Simulation summary

| crystal | symmetry | system | functional | result |
|---|---|---|---|---|
| WTaO4 | I-4m2 | at 12 GPa | RPBE | electronic density of states near the Fermi level (within about 0.2 eV) 0.207 states/eV per atom |
| cubic InB3N4 | #215 | - | DFT-PBE | second-order elastic constant C44 145.5 GPa; Poisson's ratio (Hill) 0.271; empirically estimated Vickers hardness 21.23 GPa; aggregate compressional wave velocity V_P 9.293 km/s; polycrystalline shear wave velocity 5.209 km/s; Debye temperature derived from elastic moduli 857.9 K |
| SrTi2B2O7 | R32 | - | r²SCAN+rVV10 | maximum local spin moment 0.933 μB |
| tetragonal InRbS2 | #140 | - | DFT-PBEsol | wavenumber of the lowest-lying optical phonon at the Brillouin zone centre (negative if imaginary) 62.91 cm-1; one-third of the trace of the high-frequency dielectric tensor 4.936; zero-frequency electronic refractive index (directional average) 2.222; birefringence (n_e − n_o) 0.307 |